r2SCAN+rVV10 predicts that a ferroelectric Pca2_1 Hf0.5Zr0.5O2(001) film sandwiched between Nb-terminated NbN(111) electrodes under short-circuit conditions (8 cation planes thick, ordered alloy, rock-salt NbN strained to fit the film, abrupt single-domain model, polarization counted from cubic fluorite, at the interface that the polarization points away from) (remark: not checked against measurements; an electrode reconstructed) has an interfacial Hf–Nb contact density (Hf in the film, Nb in the electrode) of 11.4 per nm², a shortest Hf(film)–Nb(electrode) distance of 3.01 Å and a mean interfacial bond length between film Hf and electrode Nb of 3.41 Å.